We ran DFT (r2SCAN) on substitutional Cl on the O site in amorphous In-Ga-O (In:Ga = 1:1) (charge -1, as a chloride ion, with two electrons trapped near it, with Cl bonded to In at 2.45 Å, In at 2.47 Å, Ga at 2.67 Å, Ga at 2.67 Å) (remark: a learned potential made the glass) and found that its maximum harmonic wavenumber ν̃_max of the defect atoms, host held fixed is 309 1/cm and its Bader charge on that Cl atom is -0.64 e.
When the F_O defect in a-In-Ga-Zn-O with a cation ratio of In:Ga:Zn = 3:1:1 (charge +1, as a fluoride ion, with F bonded to In at 2.17 Å, In at 2.39 Å, In at 2.62 Å, In at 2.64 Å) is calculated with DFT (r2SCAN) (remark: a learned potential made the glass; a lower form of another sort isn't counted), the maximum harmonic wavenumber ν̃_max of the defect atoms, host held fixed is 330 1/cm and the Bader charge on that F atom is -0.82 e.